First-principles data

Q: What does HSE06 on r2SCAN geometries give for an In atom (bonded to 5 O; 3.87 Å from the defect) at interstitial H (charge -1; as H on metal; nearest metals Zn at 1.8 Å, In at 1.9 Å, Zn at 3.0 Å, Zn at 3.1 Å and In at 3.2 Å) in amorphous In-Ga-Zn-O (In:Ga:Zn = 4:2:3) (remark: such values missed their lab check, which had only other elements; a learned potential made the glass; usually not the lowest form at this charge)?
A: The quadrupole coupling C_Q of ¹¹⁵In is 187 MHz.

Task: estimate the HSE06 hybrid DFT result for a copper-on-silicon substitution in quartz (SiO₂) (P3₂21, #154) (charge +1, spin 2, about C2 symmetry, nucleus: Si with 4 O at 1.59 to 1.69 Å, 3.36 Å from the atom with the most spin, mean of 2 alike) (remark: a lower, rearranged state exists; the isotropic part lacks core polarization).
Answer: isotropic ²⁹Si hyperfine coupling a 8.47 MHz and axial ²⁹Si hyperfine coupling b (A∥ = a + 2b) -0.36 MHz

Q: What does r2SCAN+rVV10 give for Pt(MeCp)Me3 adsorbed on bare Si(100), with buckled dimers (p(2×2)) (molecular adsorption, coverage 0.85 nm⁻²) (remark: partly dissociated, with a bond stretched by over 18%; at best metastable, as a reacted form is lower in r2SCAN+rVV10)?
A: The deformation energy of the surface is 0.42 eV, the deformation energy of the adsorbate is 3.53 eV, the interaction energy of the deformed adsorbate and surface is -5.73 eV and the nonlocal dispersion term of the adsorption energy is -0.51 eV.

Task: estimate the HSE06 on r2SCAN+rVV10 geometries result for polar orthorhombic (Pca21) ZrO₂ with Al on 6.25% of the cation sites and compensating vacancies on 1.56% of the O sites ((111) film, in-plane biaxial strain +1%, a single quasi-random Zr₃₀Al₂O₆₃ configuration, best (lowest) unconstrained path found for reversing P in 32 f.u.).
Answer: calculated band gap (at the transition state) 5.1 eV

Q: What does scalar-relativistic r2SCAN give for the C + Ag system (two neutral atoms in free space) (lowest-lying electronic state obtained)?
A: The highest occupied orbital energy (0.45 Å apart) is -4.76 eV, the highest occupied orbital energy (0.5 Å apart) is -5.29 eV, the highest occupied orbital energy (0.6 Å apart) is -4.45 eV, the highest occupied orbital energy (0.7 Å apart) is -4.28 eV, the highest occupied orbital energy (0.8 Å apart) is -4.32 eV and the highest occupied orbital energy (0.9 Å apart) is -4.46 eV.

Q: What does HSE06-D3//r2SCAN+rVV10 give for trisilylamine adsorbed on fluorinated monoclinic HfO2(001), with 7.6 bridging F per nm² (coverage 0.95 per nm², reacted: split into Si2NH6 (on Hf) and SiH3 (on O), 1 Si-N bond opened) (remark: not checked against measurements; one of several forms of this termination; the surface is metastable, as it has a lower form; other products may be lower)?
A: The reactive adsorption energy from the gas (negative if exothermic) is -1.41 eV.

Q: What does rev-vdW-DF2 give for SiH(ads) on W(110) (1.14 nm² of surface per periodic cell)?
A: The work function (7.9 per nm²) is 4.48 eV, the mean Bader charge per adsorbate (7.9 per nm²) is -0.17 e, the work function (10.5 per nm²) is 4.22 eV, the mean Bader charge per adsorbate (10.5 per nm²) is -0.13 e, the work function (12.3 per nm²) is 3.92 eV and the mean Bader charge per adsorbate (12.3 per nm²) is -0.13 e.

Task: estimate the TASK on r2SCAN geometries result for InP:Si (F-43m, N_Si = 7.3×10²⁰ cm⁻³, 3.7% of P sites) (periodic doping, neutral charge state, lattice vectors held at pristine r2SCAN+rVV10 values, SOC off) (remark: not checked against measurements).
Answer: shift on doping of the lowest level into which the valence band edge splits -0.403 eV, spectral weight of the lowest level into which the valence band edge splits 18 %, shift on doping of the second-lowest level into which the valence band edge splits 0.213 eV and spectral weight of the second-lowest level into which the valence band edge splits 80 %

Q: What does DFT (PBEsol) give for a vacant nitrogen site in rock-salt ZrN (remark: not checked against measurements)?
A: The change in formation energy at a hydrostatic volume change of -1.5% is 3 meV, the change in formation energy at a hydrostatic volume change of +1.5% is -10 meV, the change in formation energy at -2% biaxial strain in the (001) plane is -47 meV, the change in formation energy at +2% biaxial strain in the (001) plane is -62 meV, the change in formation energy at -1% strain under uniaxial stress along [100] is -5 meV and the change in formation energy at +1% strain under uniaxial stress along [100] is -11 meV.

Q: What does ωB97M-V/SMD//B3LYP-D4 with 12 explicit outer waters give for the reaction [Ge(OH)₄] + H₄SiO₄ ⇌ [Ge(H₃SiO₄)(OH)₃] + H₂O in aqueous solution (ligand, in any protonation state: silicate) (remark: not checked against measurements, and ωB97M-V/SMD's mean absolute error on binding constants is 1.8 log units)?
A: The log10 of the equilibrium constant at 25 °C is 1.6 and the standard Gibbs energy of reaction at 25 °C is -9.4 kJ/mol.

Q: What does r2SCAN meta-GGA give for tetragonal (P42/nmc) HfO2 with Ti on 12.5% of the cation sites (clamped to the polar phase's (001) plane at 0% biaxial strain, in its own lowest orientation, one quasi-random Hf28Ti4O64 cell) (remark: not checked against measurements; the tetragonal cell is distorted, and is tetragonal only on average)?
A: The shortest edge of the pseudocubic cell is 4.990 Å, the middle edge of the pseudocubic cell is 5.070 Å and the longest edge of the pseudocubic cell is 5.239 Å.

Task: estimate the HSE06 hybrid DFT result for a chromium interstitial defect in cubic ZnTe.
Answer: distance from the Cr atom to its nearest neighbour, Zn (charge +2) 2.83 Å and distance from the Cr atom to its nearest neighbour, Zn (charge +1) 2.76 Å